First-principles data

At the PBEsol on HSE06 geometries level, Mn replacing Ga neighboring the N self-interstitial (Mn_Ga–N_i) in wurtzite GaN (P63mc) (charge -1, spin 2, about Cs symmetry, nucleus: Ga with 4 N at 1.92 to 1.96 Å, 3.19 Å from the atom with the most spin, mean of 2 alike) (remark: the isotropic part lacks core polarization) shows an isotropic hf interaction constant a of ⁶⁹Ga of 16.9 MHz and a ⁶⁹Ga anisotropic hyperfine parameter b (A∥ = a + 2b) of 0.85 MHz.